Computed values

According to PET-OMat-S (machine-learned potential), the (110) surface of HfTi2N3 (I4/mmm) (8.7 Å film) has a γ_surf of 1.1 J m⁻².

At the SevenNet-0 (machine-learned potential) level, the rhombohedral ordered Mg0.5Hg0.5Se(11-20) surface (R3m) (8.6 Å film) shows a γ_surf of 0.3 J m⁻².

At the PET-OMAD-S (machine-learned potential) level, the monoclinic Al6NbTi(010) surface (C2/m) (9.6 Å film) shows a γ_surf of 2.0 J m⁻².

According to PBEsol, the orthorhombic titanium monosilicide(010) surface (Cmmm) (4.1 Å film) has a γ_surf of 1.3 J m⁻².